With r2SCAN+rVV10 shifted to the HSE06 gap, we obtain for K₃AgU₃S₈ in R3̄m a n(0) of 2.39, an electronic contribution to the dielectric constant of 5.69, a 589 nm refractive index of 3.04, a zero-frequency electronic birefringence Δn(0) of 0.466, a Δn at 589 nm of 1.255 and a direct absorption onset at α = 1 μm⁻¹ of 2.18 eV. With r2SCAN shifted to the HSE06 gap, we obtain for NaRaScSi2O7 in P21/m a n(0) of 1.72, an electronic contribution to the dielectric constant of 2.96, a 589 nm refractive index of 1.74, a zero-frequency electronic birefringence Δn(0) of 0.029, a Δn at 589 nm of 0.031 and an Abbe number (ν_d) of 54. With r2SCAN+U+rVV10 shifted to the HSE06 gap, we obtain for NaMnI₃ in P2₁/m a n(0) of 2.04, an electronic contribution to the dielectric constant of 4.17, a 589 nm refractive index of 2.12, a zero-frequency electronic birefringence Δn(0) of 0.045, a Δn at 589 nm of 0.054 and an Abbe number (ν_d) of 20. With r2SCAN+rVV10 shifted to the HSE06 gap, we obtain for Cs₆SI₂Br₂ in C2/m a n(0) of 1.66, an electronic contribution to the dielectric constant of 2.74, a 589 nm refractive index of 1.71, a zero-frequency electronic birefringence Δn(0) of 0.020, a Δn at 589 nm of 0.038 and a direct absorption onset at α = 1 μm⁻¹ of 2.75 eV. With r2SCAN+rVV10 shifted to the HSE06 gap, we obtain for Ca₈AuSb₅ in I4̄ a n(0) of 3.38, an electronic contribution to the dielectric constant of 11.4, a 589 nm refractive index of 3.67, a zero-frequency electronic birefringence Δn(0) of 0.111, a Δn at 589 nm of 0.557 and a direct absorption onset at α = 1 μm⁻¹ of 1.35 eV. With r2SCAN+rVV10 shifted to the HSE06 gap, we obtain for Cs₂US₂F₂ in C2/m a n(0) of 1.87, an electronic contribution to the dielectric constant of 3.49, a 589 nm refractive index of 1.92, a zero-frequency electronic birefringence Δn(0) of 0.269, a Δn at 589 nm of 0.326 and an Abbe number (ν_d) of 21. With r2SCAN shifted to the HSE06 gap, we obtain for Ba3YGa2O8 in C2/m a n(0) of 1.90, an electronic contribution to the dielectric constant of 3.60, a 589 nm refractive index of 1.97, a zero-frequency electronic birefringence Δn(0) of 0.186, a Δn at 589 nm of 0.297 and an Abbe number (ν_d) of 11. Calculations on AgHfF₅ in Immm with r2SCAN shifted to the HSE06 gap yield a n(0) of 1.48, an electronic contribution to the dielectric constant of 2.20, a 589 nm refractive index of 1.50, a zero-frequency electronic birefringence Δn(0) of 0.046, a Δn at 589 nm of 0.049 and an Abbe number (ν_d) of 66. With r2SCAN+rVV10 shifted to the HSE06 gap, we obtain for RbTl₂In₃Br₆ in C2/m a n(0) of 2.19, an electronic contribution to the dielectric constant of 4.79, a 589 nm refractive index of 2.36, a zero-frequency electronic birefringence Δn(0) of 0.005, a Δn at 589 nm of 0.016 and a direct absorption onset at α = 1 μm⁻¹ of 2.57 eV. Calculations on C19H10BrCl3O in P-1 with r2SCAN+rVV10 shifted to the HSE06 gap yield a n(0) of 1.89, an electronic contribution to the dielectric constant of 3.59, a 589 nm refractive index of 1.98, a zero-frequency electronic birefringence Δn(0) of 0.366, a Δn at 589 nm of 0.449 and an Abbe number (ν_d) of 12. Calculations on Tl₃Ce₂YSe₆ in C2/m with r2SCAN+rVV10 shifted to the HSE06 gap yield a n(0) of 2.49, an electronic contribution to the dielectric constant of 6.22, a 589 nm refractive index of 2.63, a zero-frequency electronic birefringence Δn(0) of 0.030, a Δn at 589 nm of 0.025 and a direct absorption onset at α = 1 μm⁻¹ of 2.42 eV. With r2SCAN+rVV10 shifted to the HSE06 gap, we obtain for Ca(BF₄)₂ in R3̄ a n(0) of 1.39, an electronic contribution to the dielectric constant of 1.92, a 589 nm refractive index of 1.39, a zero-frequency electronic birefringence Δn(0) of 0.003, a Δn at 589 nm of 0.003 and an Abbe number (ν_d) of 150. Experimentally, Ca(BF4)2 (Pbca) has a refractive index of 1.36 (single crystal, at 589 nm, middle principal value) and a size of the birefringence of 0.002 (single crystal, at 589 nm). With r2SCAN shifted to the HSE06 gap, we obtain for Na3LiCe2O6 in C2/m a n(0) of 1.88, an electronic contribution to the dielectric constant of 3.54, a 589 nm refractive index of 1.93, a zero-frequency electronic birefringence Δn(0) of 0.127, a Δn at 589 nm of 0.143 and an Abbe number (ν_d) of 27. With r2SCAN shifted to the HSE06 gap, we obtain for FrCuScF₆ in Imma a n(0) of 1.49, an electronic contribution to the dielectric constant of 2.21, a 589 nm refractive index of 1.50, a zero-frequency electronic birefringence Δn(0) of 0.056, a Δn at 589 nm of 0.061 and an Abbe number (ν_d) of 79. Calculations on TlPd₃O₄ in Fm3̄m with r2SCAN shifted to the HSE06 gap yield a n(0) of 2.95, an electronic contribution to the dielectric constant of 8.71, a 589 nm refractive index of 3.32, a direct absorption onset at α = 1 μm⁻¹ of 2.74 eV, a calculated onset energy in excess of the band gap E_g of 0.09 eV and a direct absorption onset at α = 10 μm⁻¹ of 2.75 eV. With r2SCAN+rVV10 shifted to the HSE06 gap, we obtain for C₂₄H₂₆N₂O₁₄Zn₂ in P1̄ a n(0) of 1.73, an electronic contribution to the dielectric constant of 3.00, a 589 nm refractive index of 1.78, a zero-frequency electronic birefringence Δn(0) of 0.286, a Δn at 589 nm of 0.326 and a direct absorption onset at α = 1 μm⁻¹ of 2.46 eV.